Task: estimate the DFT (PBEsol) result for orthorhombic Zn<sub>2</sub>HgS<sub>3</sub>(100) [Imm2] (slab thickness = 3.9 Å).
Answer: EA 3.8 eV

Q: What does OFR2 give for a neutral nickel monovacancy (V<sub>Ni</sub>) (site 2 of 2) in tetragonal InCuNi<sub>2</sub> [I-4m2] (supercell size: 32 atoms)?
A: The average DOS within approximately ±0.4 eV of the Fermi level is 0.740 states/eV per atom.

Q: What does rMS-RPBEl give for rhombohedral SnPbSSe(10-10) [R-3m] (slab thickness = 4.8 Å) (remark: doubtful: a label or description may not fit the structure that was computed)?
A: The IP is 4.7 eV.

Q: What does rVV10 give for a neutral chlorine antisite on the bromine site (Cl<sub>Br</sub>) (site 1 of 2) in monoclinic InClBr<sub>2</sub> [C2] (supercell size: 32 atoms)?
A: The theoretical largest energy gap near the Fermi level is 2.156 eV and the theoretical gap between the highest occupied and lowest unoccupied levels is 2.156 eV.

Task: estimate the r2SCAN+D3(BJ) result for monoclinic Ga<sub>3</sub>In<sub>3</sub>S<sub>2</sub>Te<sub>4</sub> [Cm].
Answer: heat of formation -0.5 eV atom⁻¹

Q: What does HISS give for CaTiO3 [R-3]?
A: The theoretical largest energy gap near the Fermi level is 6.287 eV and the theoretical gap between the highest occupied and lowest unoccupied levels is 6.287 eV.
Measurements on CaTiO3 (perovskite) find a band gap of 3.5 eV (approximate value).

Q: What does r2SCAN+SOC give for an arsenic-on-niobium substitution (As<sub>Nb</sub>) in A15 AlNb<sub>3</sub> (sublattice concentration 1/24)?
A: The average DOS within approximately ±0.4 eV of the Fermi level is 0.961 states/eV per atom.

Task: estimate the MACE-MPA-0 (machine-learned potential) result for a neutral O interstitial in Ba2PdCuP2 [P-6m2] (24-atom cell, from the pure elements).
Answer: energy of formation -3.1 eV

Q: What does DFT (r2SCAN) give for the (001) surface of Hf2CrN3 [Immm] (9.2 Å film)?
A: The mean nearest-neighbour distance is 2.140 Å, the separation of the film's two opposite outermost atomic planes is 7.763 Å and the shortest interatomic distance is 2.032 Å.

Q: What does HISS+SOC give for a (001)-oriented film of Bi<sub>4</sub>Pt<sub>2</sub>Rh (slab thickness of about 12 Å, indexed in the ordered cell, Bi atoms nearest the surface replaced with Sb)?
A: The theoretical bandgap energy is 0.0 eV.

Task: estimate the DFT (LDA) result for a strontium-on-cadmium substitution (Sr<sub>Cd</sub>) in tetragonal In<sub>2</sub>CdO<sub>4</sub> [I4<sub>1</sub>/amd] (sublattice concentration 1/4) (remark: doubtful: it includes the strain energy of another functional's geometry).
Answer: substitutional energy -3.7 eV

Q: What does DFT (r2SCAN) give for monoclinic Bi<sub>3</sub>AsS<sub>3</sub>(010) [P2<sub>1</sub>/m] (slab thickness = 6.2 Å)?
A: The EA is 4.6 eV.